DFT results

rev-vdW-DF2 gives the band of the Si-O stretch of OH bonded to Si (mixed with the motion of the slab's own bonds; the lower in wavenumber of 2 such; one mode per cell) at the reacting site after the step O-H* + SiH3(NiPr2) → O-SiH3* + HNiPr2 on α-cristobalite SiO2(101) with a single-silanol density of 4.9 nm⁻² (1.6 nm² surface cell) (remark: such values missed their lab check in r2SCAN+rVV10; another conformer than in r2SCAN+rVV10; the product may have lower forms) a harmonic normal-mode frequency of 912 cm-1.